Computed values

According to r2SCAN ΔSCF on r2SCAN+rVV10 geometries, an I atom (in H2IO3Si; bonded to Si; accepting an H bond from O) of the adsorbed product of the step O-SiH2I* + O3 → O-SiHI(OOOH)* (earlier: SiH2I2 binds at O-H and loses I as HI) on (101)-oriented α-cristobalite SiO2 with a single-silanol surface concentration of 4.9 × 10¹⁴ cm⁻² (coverage 0.61 × 10¹⁴ cm⁻²) (remark: its lab check passed, but had no case like this; the product may have lower forms) has an I 3d5/2 binding energy (referenced to the vacuum level of the adsorbate-free surface, calibrated to one measured line) of 626.51 eV.
According to PBEsol ΔSCF on r2SCAN+rVV10 geometries, an I atom (bonded to H, and to 3 Rh of the surface) of intact adsorbed HI on bare Rh(111) (coverage 1.01 per nm²) (remark: its lab check passed, but had no case like this; at best metastable, as a reacted form is lower) has a binding energy of the I 3d5/2 photoemission line (zero at the Fermi level, calibrated using one measured line) of 620.75 eV.